Computed values

Compound & Space group & Functional & Magnetic moment per atom [μB/atom] \\
\hline
BiIn$_{2}$Pt$_{3}$ & Cmcm & r2SCAN+rVV10 & 0.0 \\